r2SCAN meta-GGA run on PdAl2 (Fm-3m) finished: average volume per atom = 17.1 Å^3/atom
r2SCAN meta-GGA run on In2Sb (P63/mmc) finished: density = 7.143 g/cc, ⟨d_NN⟩ = 3.157 Å, average distance from the Sb site to its 11 nearest neighbors = 3.353 Å
r2SCAN meta-GGA run on TiAu2 (I4/mmm) finished: magnetic moment per atom = 0.18 μ_B/atom
B3PW91 run on Ag2MgGeSeTe3 (Cm) finished: calculated smallest valence-to-conduction band gap at the same k-point = 1.096 eV
r2SCAN meta-GGA run on CdAgPt2In2 (P-4m2) finished: ΔH_f = -0.35 eV atom⁻¹
DFT (PBEsol) run on ZrAgAl2 (P4/mmm) finished: bulk resistivity at room temperature = 13.0 μΩ-cm
optB88-vdW run on Cs3TaS2Se2 (Fmm2), (001) plane strained biaxially by -1% finished: calculated smallest valence-to-conduction band gap at the same k-point = 2.530 eV
MACE-MPA-0+D3(BJ) (machine-learned potential) run on SrZrP2O8 (C2/m) finished: VRH shear modulus G = 38.26 GPa, Young's modulus E in the Hill approximation = 94.44 GPa, ν (Hill average) = 0.234, longitudinal wave speed c_L in a polycrystal = 5.529 km/s, polycrystalline shear wave velocity = 3.258 km/s, Debye temperature Θ_D from the average sound velocity = 444.3 K
r2SCAN meta-GGA run on Nb2B3 (Imm2), in the unit cell of W2B3 finished: electron-phonon mass enhancement parameter λ = 0.564, electronic MFP λ_e (T = 300 K) = 4.666 nm
DFT (PBEsol) run on BaCrSO (P2_1/m) finished: density = 5.282 g/cc, ⟨d_NN⟩ = 2.240 Å, cell parameter a = 3.968 Å, b-axis lattice constant = 5.997 Å, c-axis length = 6.574 Å, lattice angle β of the conventional cell = 107.4 degrees
r2SCAN meta-GGA run on Sr2SiO4 (P21/m) finished: average volume per atom = 14.8 Å^3/atom
r2SCAN meta-GGA run on Hg4Se3S (Amm2) finished: average volume per atom = 30.1 Å^3/atom